DFT results

Pt atom occupying an Ti site in amorphous TiN, mean of the per-site values; RPBE on r²SCAN geometries (remark: not checked against measurements; a learned potential made the glass; some hops differ from the host atom's; sites were chosen for an easy hop of the host's atom); binding energy of the solute–V_Ti pair at neighbouring sites (positive = bound) -0.23 eV; excess activation energy of vacancy-mediated hopping over Ti's own (hop barrier difference less vacancy binding) -0.42 eV
Si on Ti's site in amorphous Ti35Al15N50, mean over sites; RPBE on r²SCAN geometries (remark: not checked against measurements; a learned potential made the glass; some hops don't start from their lowest state; sites were chosen for an easy hop of the host's atom); binding energy of the solute–V_Ti pair at neighbouring sites (positive = bound) 0.49 eV; vacancy-mediated migration barrier into an adjacent Ti vacancy 1.01 eV; excess activation energy of vacancy-mediated hopping over Ti's own (hop barrier difference less vacancy binding) -0.05 eV
P atom occupying an Ti site in amorphous Ti$_{42}$C$_{17}$N$_{41}$, mean of the per-site values; PBEsol on r²SCAN geometries (remark: not checked against measurements; a learned potential made the glass; some hops differ from the host atom's; sites were chosen for an easy hop of the host's atom); binding energy of the solute–V_Ti pair at neighbouring sites (positive = bound) 0.62 eV; excess activation energy of vacancy-mediated hopping over Ti's own (hop barrier difference less vacancy binding) 0.05 eV
Ag on Ti's site in amorphous Ti35Al15N50, mean over sites; PBEsol on r²SCAN geometries (remark: not checked against measurements; a learned potential made the glass; only 1 site gave a value; sites were chosen for an easy hop of the host's atom); binding energy of the solute–V_Ti pair at neighbouring sites (positive = bound) 0.48 eV; vacancy-mediated migration barrier into an adjacent Ti vacancy 0.84 eV
Ag atom occupying an Ti site in amorphous Ti$_{42}$C$_{17}$N$_{41}$, mean of the per-site values; RPBE on r²SCAN geometries (remark: not checked against measurements; a learned potential made the glass; some hops differ from the host atom's; only 2 sites gave a value; sites were chosen for an easy hop of the host's atom); binding energy of the solute–V_Ti pair at neighbouring sites (positive = bound) 0.83 eV
Rh atom occupying an Ti site in amorphous Ru$_{50}$Ti$_{50}$, mean of the per-site values; PBEsol on r²SCAN geometries (remark: not checked against measurements; a learned potential made the glass; only 1 site gave a value; sites were chosen for an easy hop of the host's atom); binding energy of the solute–V_Ti pair at neighbouring sites (positive = bound) 0.02 eV; vacancy-mediated migration barrier into an adjacent Ti vacancy 1.09 eV
Mo atom occupying an Ti site in amorphous TiN, mean of the per-site values; RPBE on r²SCAN geometries (remark: not checked against measurements; a learned potential made the glass; sites were chosen for an easy hop of the host's atom); binding energy of the solute–V_Ti pair at neighbouring sites (positive = bound) -0.03 eV